{"compound": "Zr2NbMo3N6", "space_group": "P312", "system": "Hf substituting for Zr (site 1 of 2), 1 in 6", "method": "TPSS", "DOS near E_F (about ±0.4 eV) [states/eV per atom]": 0.388}
{"compound": "TiCu3O4", "space_group": "Cm", "system": "Ni at the Cu position (NiCu) (3-fold site), site fraction 1/9", "method": "GGA-PBEsol", "DOS near E_F (about ±0.4 eV) [states/eV per atom]": 0.424, "spin polarization near E_F [%]": -5.03, "total spin magnetic moment of the cell [μB]": 1.781, "maximum atom-resolved spin moment [μB]": 1.354}
{"compound": "Ba2Bi", "space_group": "I4/mmm", "system": "Sn substituting for Bi, 1 in 10", "method": "rev-vdW-DF2", "remark": "doubtful: the average over energy may be far from the value at the Fermi level itself, and can even change the other way", "DOS near E_F (about ±0.4 eV) [states/eV per atom]": 0.568}
{"compound": "Zr3SnTe8", "space_group": "P63mc", "method": "LAK", "DOS near E_F (about ±0.4 eV) [states/eV per atom]": 0.299}
{"compound": "Mg2Pd3Sn3", "space_group": "P63/mcm", "method": "rMS-RPBEl", "DOS near E_F (about ±0.4 eV) [states/eV per atom]": 0.332}
{"compound": "YSc7", "space_group": "Fm-3m", "system": "neutral Y vacancy, 32-atom cell", "method": "OFR2", "DOS near E_F (about ±0.4 eV) [states/eV per atom]": 1.937}
{"compound": "BaMnCoP2", "space_group": "I-4m2", "method": "r²SCAN", "DOS near E_F (about ±0.4 eV) [states/eV per atom]": 0.580, "polycrystalline shear modulus in the Voigt-Reuss-Hill approximation [GPa]": 59.16, "modulus of elasticity (Hill average) [GPa]": 147.1, "second-order elastic constant C11 [GPa]": 199.4, "second-order elastic constant C12 [GPa]": 59.90, "second-order elastic constant C13 [GPa]": 60.86}
{"compound": "orthorhombic Cu2GeSe3", "space_group": "Imm2", "system": "B substituting for Ge, 1 in 5", "method": "GGA-PBEsol", "remark": "doubtful: it relaxed to a cell whose proportions differ from the given one's by over 8%", "DOS near E_F (about ±0.4 eV) [states/eV per atom]": 0.258}
{"compound": "Hf3Ta2S6Se4", "space_group": "Cm", "method": "rev-vdW-DF2", "DOS near E_F (about ±0.4 eV) [states/eV per atom]": 0.320}
{"compound": "V5Ru6Si", "space_group": "Cmmm", "system": "neutral vanadium vacancy defect (Va_V) (next to 8 Ru and 6 V), 36-atom simulation cell", "method": "GGA-PBEsol", "DOS near E_F (about ±0.4 eV) [states/eV per atom]": 0.912}
{"compound": "Sc3CoIn2", "space_group": "P4/mmm", "system": "neutral In vacancy defect (VIn), 24-atom simulation cell", "method": "r2SCAN+rVV10", "DOS near E_F (about ±0.4 eV) [states/eV per atom]": 0.464, "spin polarization near E_F [%]": -1.78, "total spin magnetic moment of the cell [μB]": 1.828, "maximum atom-resolved spin moment [μB]": 1.577}
{"compound": "CaMg2Pt9", "space_group": "R-3m", "system": "neutral Mg vacancy defect (VMg), 36-atom simulation cell", "method": "GGA-PBEsol", "remark": "doubtful: it relaxed to a cell whose proportions differ from the given one's by over 8%", "DOS near E_F (about ±0.4 eV) [states/eV per atom]": 0.613}
{"compound": "ZrNbZn6", "space_group": "P4/mmm", "system": "Ag substituting for Zn (next to 4 Nb and 8 Zn), 1 in 24", "method": "r²SCAN", "DOS near E_F (about ±0.4 eV) [states/eV per atom]": 0.531}
{"compound": "MgAgSn", "space_group": "I4/mmm", "method": "r2SCAN+rVV10", "DOS near E_F (about ±0.4 eV) [states/eV per atom]": 0.330}
{"compound": "Pd5Sn", "space_group": "R32", "method": "r2SCAN+SOC", "DOS near E_F (about ±0.4 eV) [states/eV per atom]": 0.672}
{"compound": "AgP2VS6", "system": "neutral P-on-S antisite (site 3 of 3) in a sheet, 20-atom cell", "method": "WC", "remark": "not the ground state", "DOS near E_F (about ±0.4 eV) [states/eV per atom]": 0.336, "spin polarization near E_F [%]": 30.94}